DFT results

Calculations on an isolated slab with 6 metal-atom layers built from bulk P21/c ZrO2 in the (001) orientation (2×1 cell, bare, 1 Si_Zr per 54 Å² cell, dopants in the outermost cation layer) with r²SCAN+rVV10 (remark: this method missed its lab check; the doped film is only metastable with the dopants in the middle) yield an energy change on moving Si from the middle of the film to this site (negative if favorable) of -1.845 eV per Si.

Calculations on a free-standing (001) film of 6 cation layers cut from antipolar orthorhombic (Pbca) Hf0.5Zr0.5O2 (indexed on a 10.0 × 5.2 × 5.1 Å cell, Hf and Zr in alternate planes, bare, doped with 1 Si for Hf per 53 Å² cell, dopants in the second cation layer) with PBEsol on r²SCAN+rVV10 geometries (remark: the same calculation in r2SCAN+rVV10 missed its lab check) yield an energy change on moving Si from the middle of the film to this site (negative if favorable) of -1.248 eV per Si.